Simulation summary

* antifluorite Na₂Se, +2% (110) biaxial strain: GGA-PBEsol density ρ 2.593 g/cm^3, average nearest-neighbor distance 2.940 angstrom, min. Se–1NN distance 2.940 angstrom, first-shell Se bond distance (max.) 2.985 angstrom, out-of-plane strain normal to (110) -1.315 %; vs measured: unstrained Na2Se (Fm-3m): density 2.625 g/cm³ (283 K)
* LaAl (Cmcm, No. 63): GGA-PBEsol density ρ 4.890 g/cm^3, average nearest-neighbor distance 2.939 angstrom, lattice parameter a 4.493 angstrom, unit cell dimension b 11.67 angstrom, unit cell dimension c 4.297 angstrom, ⟨dNN⟩ (Al site, 2-fold coordination) 2.624 angstrom
* TiHfCAs (P3m1, No. 156): r²SCAN density ρ 8.827 g/cm^3, average nearest-neighbor distance 2.339 angstrom, lattice parameter a 3.308 angstrom, unit cell dimension c 6.219 angstrom, ⟨dNN⟩ (As site, 6-fold coordination) 2.710 angstrom
* B2 LaMg: r²SCAN density ρ 4.312 g/cm^3, average nearest-neighbor distance 3.443 angstrom, lattice parameter a 3.976 angstrom, ⟨dNN⟩ (Mg site, 8-fold coordination) 3.443 angstrom; vs measured: a = 3.965 Å (CsCl type, 298 K)